O vacancy near the SiO$_{2}$/Si$_{0.75}$Ge$_{0.25}$(001) interface, Si$_{0.75}$Ge$_{0.25}$ coherently strained to Si, 0.9 Å into the Si0.75Ge0.25 from interface 1, total charge 0, reaction: among the atoms of Si-Si + NH3, a step that breaks N-H and forms Si-H | HISS (remark: one path at one site in one model; a more direct path may be much lower; not checked against measurements) | forward energy barrier: 0.44 eV | energy of the transition state relative to the final state: 0.98 eV
α-quartz SiO$_{2}$, fluorine interstitial (F$_\text{i}$), M$_{tot}$ = 0 μ_B at q = +1, M$_{tot}$ = 1 μ_B at q = 0, metastable state at q = +1 | r2SCAN (remark: the same atoms are lower as another defect; one vibration describes it poorly; one charge would lose its carrier to a band; from an extrapolated curve; such barriers missed their lab check, and real ones can be far lower) | classical barrier for hole capture at charge state 0 (configuration-coordinate diagram): 1.04 eV
α-GaN, manganese–scandium defect pair (Mn$_\text{Ga}$–Sc$_\text{Ga}$), charge +2, spin 1, about Cs symmetry, nucleus: Sc with 4 N at 2.04 to 2.14 Å, part of the defect, 3.18 Å from the atom with the most spin | r2SCAN on HSE06 geometries | ∫(ρ↑ − ρ↓) dV over the atom's Voronoi cell: 0.012 electrons
O interstitial in amorphous In-Ga-Zn-O (In:Ga:Zn = 1:2:1), averaged over sites | HSE06 (relaxed in HSE06) (remark: a learned potential made the glass; not checked against measurements; it may sooner change its charge at most sites; a lower hop is often missed) | lowest single-hop barrier (charge 0, the O-O bond passes to another pair of O): 1.55 eV
hydroxylated α-Al2O3(0001), with 15.3 bridging OH per nm², band of the Al-O stretch of OH bonded to two Al and Mo (mixed with the Al-O stretch of O bonded to two Al and Mo; one mode per cell) at the reacting site after the step O-H* + O-MoF5* → (O)2MoF4* + HF (earlier: MoF6 binds at O-H and loses F as HF), 1.4 nm² cell | PBEsol (remark: not checked against measurements; the product may have lower forms; less sure, as it couples to atoms that were held; rough, from few k-points) | infrared band strength per cell, summed over the two in-plane axes: 8.5 km/mol
Ta$_{4}$N$_{5}$ (I4/m, no. 87), B bound to the N vacancy, lowest in energy of the symmetry-distinct N sites, B–Ta coordination number 5 | r2SCAN (remark: rough, from a coarse k-mesh) | relaxation volume: 4.6 Å3
ScAl (Pm-3m), dissolved Sb, rich limits set by the pure elements or spontaneous vacancies, ignoring other compounds | PBEsol on r2SCAN geometries (remark: the same calculation in r2SCAN missed its lab check; may not be converged with the cell's size; this route is in doubt) | Sc-rich equilibrium activation enthalpy of diffusion via V_Sc, with its most stable site as the zero of energy: 4.45 eV | Q (V_Sc mechanism, equilibrium, Al-rich, from the most stable site): 1.65 eV
reaction Ti(cyclo[CCHCHCHCH])(Cp)* → Ti(Cp)* + cyclo[CCHCHCHCH]* on Si/Ti-terminated Ti5Si3(0001) | harmonic transition-state theory on optB88-vdW//rev-vdW-DF2 (remark: the same calculation in rev-vdW-DF2 missed its lab check on barriers; the program warned about an electronic state; the path may rise further; only an estimate, as no saddle converged) | log10 of the reverse rate constant in s⁻¹ at 300 °C, per site at unit coverages: 7.5